{"formula": "Pu2C3-type Y2C3", "case": "uniaxial strain ε = +2.4% along [001]", "xc": "PET-OMat-S (machine-learned potential)", "volume [Å³ per atom]": 14.2}
{"formula": "NaRhS2", "sg": "R3m", "xc": "HSEsol+SOC", "volume [Å³ per atom]": 17.5}
{"formula": "Ta5W3", "sg": "R32", "case": "+1% uniaxial strain along [0001]", "xc": "r2SCAN", "volume [Å³ per atom]": 17.6}
{"formula": "HfCo2P2", "sg": "I4/mmm", "xc": "r2SCAN", "volume [Å³ per atom]": 12.6}